First-principles data

r2SCAN meta-GGA gives Nb at the bcc Mo Σ5 (210)[001] symmetric tilt GB (one solute atom per 0.89 nm²) (remark: not checked against measurements) a surface segregation energy from a substitutional site in bulk Mo, solute at its most stable site on either fracture surface (negative if bound) of -0.23 eV.

r2SCAN meta-GGA gives interfacial Al in the Mo(110)/Ti-TiN(111) coincidence interface (Ti-terminated TiN) (one solute atom per 0.98 nm², matched at 14:13 surface cells, rotated by 0.8°, TiN strained by 0.2% and -2.7%) (remark: not checked against measurements; an idealized interface, with no sites tried inside the TiN) a ΔE$_{seg}$ (free surface) for a solute moving from a bulk Mo substitutional site onto the TiN fracture surface, negative if bound of 0.65 eV.